{"compound": "Sr₂Au₄Zn₃Ga", "space_group": "No. 115", "method": "DFT (r2SCAN)", "ε2^inter(0.5 eV)": 106, "ε2^inter(0.75 eV)": 64, "ε2^inter(1 eV)": 40, "ε2^inter(1.25 eV)": 32, "ε2^inter(1.5 eV)": 24, "ε2^inter(2 eV)": 17}
{"compound": "LaNiPtAl", "space_group": "R3m", "method": "DFT (r2SCAN)", "ε2^inter(0.5 eV)": 70, "ε2^inter(0.75 eV)": 27, "ε2^inter(1 eV)": 22, "ε2^inter(1.25 eV)": 24, "ε2^inter(1.5 eV)": 24, "ε2^inter(2 eV)": 18}